Calculated properties

compound, system, functional, remark, E(q) − [E(q+1) + E(q−1)]/2 (positive means charge state q is never stable) [eV]
InGaZnO₄ with an amorphous structure, "O vacancy holding one H (charge 0; as H on metal; the missing O was bonded to 3 In and 1 Zn; nearest metals Zn at 1.8 Å, In at 2.2 Å, In at 2.4 Å, In at 2.6 Å and Zn at 3.0 Å)", HSE06, not checked against measurements; a learned potential made the glass; a separate and much higher structure than the next lower charge's; it may ionize in a larger cell, 2.47